DFT results

1. indium diffusion in bulk face-centered cubic rhodium: RPBE (remark: the same calculation in r2SCAN missed its lab check) ΔE_sub of In relative to the most stable In state there 0.00 eV, energy of the In–vacancy complex on Rh sites above the most stable In configuration there 1.43 eV